Computed values

Within PBEsol ΔSCF on r2SCAN geometries, a nearest-neighbor Hf(Si)–Cu(i) pair in quartz (SiO2) (space group #154) (charge +1, atom: O with 1 Si at 1.63 Å, 1 Hf at 1.97 Å and 1 Cu at 2.05 Å, 2.0 Å from the defect) (remark: such values missed their lab check) is found to have an O 1s BE shift vs. pristine crystal of 0.68 eV.
Within HSE06 ΔSCF on r2SCAN geometries, Al on La's site next to Ge on La's site in hexagonal La2O3 (space group P-3m1) (charge -3, atom: O with 1 Al at 1.80 Å and 3 La at 2.51 to 2.62 Å, 1.8 Å from the defect) (remark: such values missed their lab check) is found to have an oxygen 1s core-electron binding energy minus its value at the same site in the defect-free lattice of 0.18 eV and an O 1s BE shift referenced to the mean over O sites in the pristine host of 0.31 eV.